Calculations on DyNi2Si2 (I4/mmm) with r2SCAN yield a density of 7.59 g/cm³, an energy above competing phases of -59 meV/atom and a states at Fermi level of 0.60 per eV per atom. Calculations on ZnNi2Ce (P63/mmc, No. 194) with r2SCAN yield a density of 8.67 g/cm³, an energy above competing phases of 47 meV/atom, a cohesive energy of 4.01 eV/atom and a states at Fermi level of 0.93 per eV per atom. With r2SCAN, we obtain for Pt2YLi3 (P-3m1, No. 164) a density of 8.23 g/cm³, an energy above competing phases of 47 meV/atom, a cohesive energy of 4.06 eV/atom and a states at Fermi level of 0.39 per eV per atom. Experiment gives MgTe (phase not stated) a density of 3.86 g/cm³ and a cohesive energy of 2.86 eV per atom (heats of formation). With r2SCAN+rVV10, we obtain for MgTe (F-43m) a density of 3.78 g/cm³, an energy above competing phases of -492 meV/atom and a cohesive energy of 3.19 eV/atom. Calculations on Cr12Ba17NaS36 (C2, No. 5) with HSE06 yield a density of 4.42 g/cm³ and an energy above competing phases of 61 meV/atom. With r2SCAN, we obtain for Ca3Pd4As4 (Immm) a density of 6.73 g/cm³, an energy above competing phases of 13 meV/atom, a cohesive energy of 4.05 eV/atom and a states at Fermi level of 0.41 per eV per atom. Calculations on Bi2Au2Ca3 (Cmmm, No. 65) with r2SCAN+rVV10 yield a density of 8.39 g/cm³, an energy above competing phases of 31 meV/atom, a cohesive energy of 3.62 eV/atom and a states at Fermi level of 0.30 per eV per atom. In the lab, MgSb2O6 (P42/mnm) shows a density of 5.7 g/cm³ (bystromite). Calculations on MgSb2O6 (P42/mnm, No. 136) with r2SCAN yield a density of 5.98 g/cm³, an energy above competing phases of -140 meV/atom and a cohesive energy of 4.57 eV/atom. With r2SCAN+rVV10, we obtain for CdLuCsSe3 (Cmcm, No. 63) a density of 6.02 g/cm³, an energy above competing phases of 6 meV/atom and a cohesive energy of 4.02 eV/atom. With r2SCAN+rVV10, we obtain for NaSbBr4 (P2/c, No. 13) a density of 3.96 g/cm³, an energy above competing phases of 50 meV/atom and a cohesive energy of 2.62 eV/atom. Measurements on MgSiP2 (I-42d) find a density of 2.3 g/cm³ (chalcopyrite, 298 K, X-ray). With r2SCAN, we obtain for chalcopyrite MgSiP2 (I-42d) a density of 2.28 g/cm³, an energy above competing phases of -77 meV/atom and a cohesive energy of 3.82 eV/atom. Calculations on Ho8Cr7O28(NO4) (I222) with HSEsol yield a density of 6.20 g/cm³ and an energy above competing phases of 36 meV/atom. With r2SCAN+U, we obtain for SrMn2F6 (P-31m) a density of 3.76 g/cm³ and an energy above competing phases of 37 meV/atom. With r2SCAN+rVV10, we obtain for La2CaTe4 (P2/m, No. 10) a density of 5.20 g/cm³, an energy above competing phases of 88 meV/atom and a cohesive energy of 4.74 eV/atom. In experiments on CsZr2P3O12 (R-3c), the density is 3.72 g/cm³ (single crystal, directly measured density). Calculations on NASICON-type CsZr2P3O12 with r2SCAN yield a density of 3.70 g/cm³, an energy above competing phases of -42 meV/atom and a cohesive energy of 6.10 eV/atom. With r2SCAN, we obtain for CaHf15Si16 (Cm) a density of 9.57 g/cm³, an energy above competing phases of 39 meV/atom, a cohesive energy of 6.18 eV/atom and a states at Fermi level of 0.28 per eV per atom. With PBEsol, we obtain for Au2La (Imma, No. 74) a density of 12.84 g/cm³, an energy above competing phases of -44 meV/atom and a states at Fermi level of 0.80 per eV per atom. Calculations on Bi3SbS6 (P21/m) with r2SCAN+rVV10 yield a density of 6.02 g/cm³, an energy above competing phases of 32 meV/atom and a cohesive energy of 3.28 eV/atom. With r2SCAN+U, we obtain for DyCrO4 (I41/amd) a density of 5.88 g/cm³ and an energy above competing phases of -14 meV/atom. Calculations on InEr2Te (Cmcm, No. 63) with r2SCAN yield a density of 8.67 g/cm³, an energy above competing phases of -26 meV/atom and a states at Fermi level of 0.45 per eV per atom. With r2SCAN+rVV10, we obtain for Rh7Ru5 (Amm2, No. 38) a density of 12.57 g/cm³, an energy above competing phases of 17 meV/atom, a cohesive energy of 6.17 eV/atom and a states at Fermi level of 1.16 per eV per atom. With r2SCAN+rVV10, we obtain for InGeSe (R-3m, No. 166) a density of 5.41 g/cm³, an energy above competing phases of 6 meV/atom and a cohesive energy of 3.57 eV/atom. Calculations on HfSc4N4 (I4/m, No. 87) with LDA yield a density of 6.26 g/cm³, an energy above competing phases of 33 meV/atom and a states at Fermi level of 0.28 per eV per atom. Calculations on CrTi15S32 (R-3m) with r2SCANh yield a density of 3.18 g/cm³ and an energy above competing phases of 32 meV/atom.